First-principles data

| crystal | case | functional | remark | result |
|---|---|---|---|---|
| SiO2(0001) (α-quartz, 9.7 geminal SiOH/nm²) | etch step (*O)2SiF2 + FNO(g) → (*O)SiF3 + *ONO (FNO breaking the Si-O back bond), 1.44 nm² slab model | r2SCAN+rVV10 | this method missed its lab check on barriers; a lower path may exist | activation energy from the adsorbed state 0.94 eV; TS energy relative to isolated reactants 0.47 eV; reverse barrier 0.14 eV |
| bare amorphous HfO2 surface | etch step SOCl2(g) → Cl (on 1 Hf) + SOCl (on 1 Hf and 1 O) (SOCl2 breaking its S-Cl bond), A = 1.19 nm² per surface cell | rev-vdW-DF2//r2SCAN+rVV10 | not checked against measurements; one patch of a glass that a learned potential made | activation energy from the adsorbed state 0.37 eV; transition state energy with respect to the separated reactants -0.86 eV; reverse barrier 1.49 eV |
| bare Ru(0001) surface | reaction WCl5 → WCl3* + Cl* + Cl* (in which further bonds part too), slab cell with a surface area of 1.01 nm² | r2SCAN+rVV10 | this method missed its lab check on barriers | activation barrier from the adsorbed state 0.18 eV; ETS relative to the separated reactants -5.16 eV |
| β-Si3N4(0001) with 6.0 OH and 6.0 NH per nm² | reaction Mo(cht)(CO)3 → Mo(cht)(CO)2* + CO (Mo(cht)(CO)3 = tricarbonyl(cycloheptatriene)molybdenum), 1.50 nm² cell | rev-vdW-DF2//r2SCAN+rVV10 | r2SCAN+rVV10 missed its lab check on barriers; a higher saddle may lie on the way; the slab has a lower form | activation barrier from the adsorbed state 1.55 eV; ETS relative to the separated reactants 0.89 eV |
| Si(110):H | reaction H* + H* → H2(g) (recombinative desorption) at two bonded surface atoms (Si-H and Si-H), lateral cell area of 1.25 nm² | RPBE//r2SCAN+rVV10 | r2SCAN+rVV10 missed its lab check on barriers | barrier height 2.72 eV; reverse activation energy from the adsorbed products 0.81 eV |
| hydrogen-passivated Si0.5Ge0.5(100)-2×1 surface with a single H bonded to every dimer atom | etch step (*Si)SiF3 + HF(g) + H2O(g) → *SiH + H2O(g) + SiF4(g) (HF breaking the last Si-Si back bond, with H2O as the proton's relay; once the site has reacted with 2 HF), Si center with initial d(Si–F) = 1.58, 1.59, 1.59 Å and d(Si–Si) = 2.33 Å, breaking the 2.33 Å bond, cell area 1.22 nm² | r2SCAN+rVV10 | this method missed its lab check on barriers; a higher saddle may lie on the way; one random arrangement of the alloy; the saddle covers only a later part of the step | activation energy from the adsorbed state 1.29 eV; TS energy relative to isolated reactants 0.50 eV |
| amorphous TiO2 with 4.1 OH/nm² | reaction O-H* + MoOF4 → O-MoOF3* + HF, slab cell with a surface area of 1.46 nm² | rev-vdW-DF2//r2SCAN+rVV10 | r2SCAN+rVV10 missed its lab check on barriers; one patch of a glass that a learned potential made | activation barrier from the adsorbed state 0.55 eV; ETS relative to the separated reactants -0.58 eV |
| bare Cu(111) | reaction C2H5O* → C2H5* + O* at a full inhibitor layer of ethanol (bound by EtOH → C2H5O* + ½ H2; 4.7 per nm²), 1.48 nm² cell | optB88-vdW//r2SCAN+rVV10 | r2SCAN+rVV10 missed its lab check on layers' densities and losses | activation energy Ea 1.70 eV |
| H-covered 4H-SiC(0001) with bilayer steps | reaction Al(CH3)3(g) + H* → Al(CH3)2* + CH4(g) (exchange with a surface group; the two bonds swap partners) at a surface C atom at a step's edge, 2.62 nm² cell | r2SCAN+rVV10 | not checked against measurements | activation energy from the adsorbed state 1.80 eV; ETS relative to separated reactants 1.31 eV; reverse activation energy from the adsorbed products 2.06 eV; maximum uphill energy along the full pathway through desorption, from any state to any later one 1.80 eV |
| vitreous Al2O3 | reaction Al-O + H2 → Al-H + H-O of one molecule with one Al-O bond, attack on the Al of an AlO4 unit at one 1.72 Å bond chosen for a low saddle point, leaving O shared by 3 Al at 127° and 148° to that bond | rev-vdW-DF2 on r2SCAN+rVV10 geometries | barely checked against measurements; a learned potential made the glass; other bonds change too; probably about 0.2 eV too low, to judge by coupled cluster on molecules; the search is unsure in glasses with a metal; the attacked bond doesn't fully break; a higher saddle may lie on the way | Ea (from the molecule's lowest state next to the bond) 0.81 eV |
| Ge(100)-(2×1), with one H on each dimer atom | reaction Ge-H* + Hf(NMe2)4 → Ge-NMe2* + HfH(NMe2)3 (ligand's swap with surface hydrogen), 1.28 nm² cell | rev-vdW-DF2//r2SCAN+rVV10 | not checked against measurements; a lower path may exist | activation energy from the adsorbed state 0.97 eV; ETS relative to separated reactants 0.37 eV; reverse activation energy from the adsorbed products 0.18 eV; maximum uphill energy along the full pathway through desorption, from any state to any later one 1.47 eV |
| amorphous Si36F8O68 representing fluorosilicate glass (SiOF) with 7 at.% F | reaction Si-O + NH3 → Si-NH2 + H-O of one molecule with one Si-O bond, a single typical 1.62 Å bond between the attacked Si (bound to 4 O) and the leaving O (bound to 2 Si, bond angle 142°) | rev-vdW-DF2 on r2SCAN+rVV10 geometries | barely checked against measurements; the glass is a bond-switching model; other bonds change too; probably about 0.2 eV too low, to judge by coupled cluster on molecules; includes the molecule's move from another atom, where it may react more easily | Ea (from the molecule's lowest state next to the bond) 1.63 eV |
| Cu2O(100) with 5.6 bridging OH per nm² (a model of copper's native oxide), carrying the product of RuCp2 → C10H9Ru* + H* (by C-H scission, and then H2O leaves to the gas, taking the surface's OH with it) | reaction Ru(C5H5)(C5H4)* + H2 → RuH(C5H4)* + CpH, 1.43 nm² cell | HSE06-D3(BJ)//r2SCAN+rVV10 | not checked against measurements; the precursor's own reaction is doubtful | activation barrier from the adsorbed state 1.71 eV; ETS relative to the separated reactants 1.58 eV; reaction energy from the separated reactants to the adsorbed products 1.31 eV |
| amorphous Ta2O5 with 4.7 OH/nm² | reaction C5H7O2* + H* → Hacac at a full inhibitor layer of acetylacetone (enol) (bound by Hacac + OH* → C5H7O2* + H2O; 3.1 per nm²), slab cell with a surface area of 1.27 nm² | r2SCAN+rVV10 | this method missed its lab check on layers' densities and losses; a higher saddle may lie on the way; one patch of a glass that a learned potential made; other bonds change too; the slab has a lower form | activation energy Ea 1.20 eV |
| Si2N2O (amorphous, surface groups per nm²: 1.7 NH2, 3.4 OH, 3.4 NH) | etch step (*NH)2(*O)Si(OH) + H2O(g) → (*NH)(*O)Si(OH)2 + *NH2 (H2O breaking the Si-N back bond), at the Si atom initially bonded to two O (1.62, 1.66 Å) and two N (1.70, 1.73 Å), 1.73 Å bond cleaved, 1.18 nm² surface cell | r2SCAN+rVV10 | this method missed its lab check on barriers; its edge-sharing tetrahedra may be unusually reactive; one patch of a glass that a learned potential made; one site of one small amorphous model; the surface is metastable, as it has a lower form | activation energy from the adsorbed state 1.48 eV; TS energy relative to isolated reactants 0.74 eV; reverse barrier 1.70 eV |
| bare Mo(110) surface | reaction Ru(dmbd)(CO)3 → Ru(dmbd)(CO)2* + CO* (Ru(dmbd)(CO)3 = tricarbonyl(2,3-dimethylbutadiene)ruthenium), slab cell with a surface area of 1.12 nm² | RPBE//r2SCAN+rVV10 | r2SCAN+rVV10 missed its lab check on barriers; a lower path may exist | activation barrier from the adsorbed state 0.36 eV; ETS relative to the separated reactants -2.01 eV |
| clean AlN(11-20) | reaction SiH4(g) → SiH3* + H* (dissociative adsorption; SiH3 goes to the N atom and H to the Al atom) at two bonded surface atoms (bare Al and bare N), 1.07 nm² cell | r2SCAN+rVV10 | this method missed its lab check on barriers | activation energy from the adsorbed state 0.07 eV; ETS relative to separated reactants -0.82 eV; reverse barrier 0.94 eV |
| TiN(111), with a full layer of O in the places of the next N, and H on one O in three | reaction O-H* + MoOF4 → O-MoF4(OH)*, 0.93 nm² cell | rev-vdW-DF2//r2SCAN+rVV10 | r2SCAN+rVV10 missed its lab check on barriers; crowded by its periodic images; the adsorbed molecule is an ion | activation barrier from the adsorbed state 0.43 eV |
| silicon-rich hydrogenated amorphous silicon nitride (SiN:H) with 13% H (modelled as Si52N56H16) | reaction Si-Si + HF → Si-F + H-Si of one molecule with one Si-Si bond, at the bond with the lowest transition state found | PBE0-D3(BJ) on r2SCAN+rVV10 geometries | barely checked against measurements; the glass is a bond-switching model; probably about 0.2 eV too low, to judge by coupled cluster on molecules | Ea (from the molecule's lowest state next to the bond) 1.01 eV |